Simulation summary

vdW-DF3-opt2 gives orthorhombic LaPtAlGe (space group #63) a density of states within about 0.2 eV of the Fermi level of 0.630 states/eV per atom.
revTPSS predicts that tetragonal PdCu2Al3 (space group #123) ((001) plane strained biaxially by -0.8%) has a density of states within about 0.2 eV of the Fermi level of 0.227 states/eV per atom.
SOGGA gives orthorhombic BaNiGe2 (space group #63) (at the lattice parameters of CaNiGe2) a density of states within about 0.2 eV of the Fermi level of 0.597 states/eV per atom.
DFT-PBEsol predicts that rhombohedral CaNiAl4Ge2 (space group #166) (at the lattice parameters of CaAuAl4Ge2) has a density of states within about 0.2 eV of the Fermi level of 0.395 states/eV per atom.
AM05 predicts that BaIn6Si2 (space group P4/mmm) (on the lattice of BaIn6Al2) has a density of states within about 0.2 eV of the Fermi level of 0.520 states/eV per atom.
DFT (LDA) gives cubic CdO (space group #225) ((001) plane strained biaxially by +1%) a density of states within about 0.2 eV of the Fermi level of 0.207 states/eV per atom, a mean Fermi velocity of 2.329 10⁵ m/s, an energy relative to the unstrained cell of 1.780 meV/atom and a mean in-plane stress, positive in tension of 2.181 GPa.
AM05 gives trigonal Ge3Si2C (space group #156) (+4.5% [11-20]/[0001] shear strain) a density of states within about 0.2 eV of the Fermi level of 0.124 states/eV per atom.
DFT-HSE06 gives Ti3ZrO (space group Pm-3m) a density of states within about 0.2 eV of the Fermi level of 0.460 states/eV per atom.
r2SCAN+rVV10 predicts that AgCuNiSn (space group Pmmm) has a density of states within about 0.2 eV of the Fermi level of 0.406 states/eV per atom and a mean Fermi velocity of 7.312 10⁵ m/s.
DFT-PBEsol gives Ru3Co2Rh3 (space group Pmm2) (+3% shear strain between [010] and [001]) a density of states within about 0.2 eV of the Fermi level of 1.234 states/eV per atom, a spin polarisation near the Fermi level of 3.50 %, a largest spin moment on one atom of 1.232 μB, an energy relative to the unstrained cell of 3.596 meV/atom and a shear stress of 3.055 GPa.
DFT-r2SCAN gives orthorhombic TiCoPtAl (space group #51) (ε_[010] = -0.75%, uniaxial) a density of states within about 0.2 eV of the Fermi level of 0.573 states/eV per atom, an energy relative to the unstrained cell of 0.282 meV/atom and a uniaxial stress, positive in tension of -0.918 GPa.
DFT-r2SCAN predicts that tetragonal UMn2Sn2 (space group #139) (remark: not the ground state; doubtful: the average over energy may be far from the value at the Fermi level itself, and can even change the other way) has a density of states within about 0.2 eV of the Fermi level of 0.976 states/eV per atom.
optPBE-vdW predicts that tetragonal Mn2Al (space group #139) ((110) plane strained biaxially by +0.5%) has a density of states within about 0.2 eV of the Fermi level of 0.966 states/eV per atom, a mean Fermi velocity of 2.053 10⁵ m/s, an energy relative to the unstrained cell of 0.669 meV/atom and a mean in-plane stress, positive in tension of 1.964 GPa.
DFT-r2SCAN predicts that EuMg5 (space group Cmmm) (remark: not the ground state) has a density of states within about 0.2 eV of the Fermi level of 0.785 states/eV per atom, a spin polarisation near the Fermi level of 54.11 %, a largest spin moment on one atom of 6.579 μB and an energy relative to the P6/mmm structure of 35.55 meV/atom.
DFT-HSE06 predicts that CoRu8 (space group I4/mmm) has a density of states within about 0.2 eV of the Fermi level of 0.831 states/eV per atom.
DFT-r2SCAN predicts that orthorhombic Ta3W2Mo3 (space group #71) (+2.4% strain along [010], no Poisson relaxation) has a density of states within about 0.2 eV of the Fermi level of 0.469 states/eV per atom, an energy relative to the unstrained cell of 10.96 meV/atom and a uniaxial stress, positive in tension of 8.586 GPa.
DFT-r2SCAN gives orthorhombic Hf3Pb (space group #63) (at the lattice parameters of Hf3Sn) a density of states within about 0.2 eV of the Fermi level of 0.697 states/eV per atom.
r2SCAN+SOC predicts that hexagonal Pt5Cu (space group #189) (+1.8% [0001]/[1-100] shear strain) has a density of states within about 0.2 eV of the Fermi level of 1.472 states/eV per atom.
revTPSS gives tetragonal ZrTe3 (space group #123) (remark: doubtful) a density of states within about 0.2 eV of the Fermi level of 0.933 states/eV per atom and a mean Fermi velocity of 4.429 10⁵ m/s.
AM05 predicts that tetragonal Mg3Y4Ga (space group #123) has a density of states within about 0.2 eV of the Fermi level of 1.008 states/eV per atom.
r2SCAN+D3(BJ) gives rhombohedral Pd3TeSe5 (space group #146) (at the lattice parameters of Pt3TeSe5) a density of states within about 0.2 eV of the Fermi level of 0.372 states/eV per atom.
DFT-PBEsol gives orthorhombic Ca2CoPdZn (space group #44) a density of states within about 0.2 eV of the Fermi level of 0.678 states/eV per atom, a spin polarisation near the Fermi level of -25.53 % and a largest spin moment on one atom of 0.355 μB.
DFT-PBEsol gives tetragonal YAu2GaAl (space group #129) ((001) plane strained biaxially by +1.6%) a density of states within about 0.2 eV of the Fermi level of 0.474 states/eV per atom and a mean in-plane stress, positive in tension of 1.378 GPa.
r2SCAN-L gives Pd5Ag (space group C2/m) a density of states within about 0.2 eV of the Fermi level of 1.681 states/eV per atom.
DFT-r2SCAN gives CrB-type YSi (+1.5% [001]/[010] shear strain) a density of states within about 0.2 eV of the Fermi level of 0.479 states/eV per atom, a mean Fermi velocity of 4.691 10⁵ m/s, an energy relative to the unstrained cell of 0.835 meV/atom and a shear stress of 0.802 GPa.
GAM gives rhombohedral TiAlBr6 (space group #148) a density of states within about 0.2 eV of the Fermi level of 0.628 states/eV per atom, a spin polarisation near the Fermi level of 100 % and a largest spin moment on one atom of 0.990 μB.
DFT (LDA) predicts that Sc2NAs (space group R-3m) has a density of states within about 0.2 eV of the Fermi level of 0.280 states/eV per atom and a mean Fermi velocity of 5.309 10⁵ m/s.
AM05+U+SOC gives tetragonal BaCu2Ga2 (space group #129) a density of states within about 0.2 eV of the Fermi level of 0.631 states/eV per atom.
DFT-r2SCAN gives trigonal BaCaHg2As2 (space group #164) a density of states within about 0.2 eV of the Fermi level of 0.348 states/eV per atom.
DFT-PBEsol gives Ru5CoNi2 (space group I4/mmm) a density of states within about 0.2 eV of the Fermi level of 1.155 states/eV per atom, a spin polarisation near the Fermi level of -3.73 % and a largest spin moment on one atom of 1.262 μB.
PBEsol+D3 predicts that orthorhombic Ga3AlNSb3 (space group #25) has a density of states within about 0.2 eV of the Fermi level of 0.139 states/eV per atom.
EV93 gives hexagonal FeCoIn (space group #194) a density of states within about 0.2 eV of the Fermi level of 0.794 states/eV per atom, a spin polarisation near the Fermi level of -45.82 % and a largest spin moment on one atom of 2.747 μB.